{"compound": "ZrHfO4", "space_group": "P21, monoclinic", "system": "Ag interstitial defect (Ag(i)), ordered alloy", "method": "r2SCAN with HSE06 band edges", "remark": "a further charge may be stable; a lower state may be missing; the carriers may be the host's own; the guest may have taken a host atom's site", "lowest charge state that is stable [e]": -1}